Computed values

HgGa₄P₄S (space group R3m, no. 160); DD-PBE0; computed smallest direct gap 1.851 eV
NaCaAt₃ (space group P6₃/mmc, no. 194), under 3 GPa pressure; GAM; computed smallest direct gap 1.516 eV
SrGa₂Se₂Te₂ (space group Cccm, no. 66), fixed BaGa₂Se₂Te₂ cell; HISS; computed smallest direct gap 2.262 eV
Ag₃TaSe₄ (space group P4̄3m, no. 215); DD-PBE0; computed smallest direct gap 3.362 eV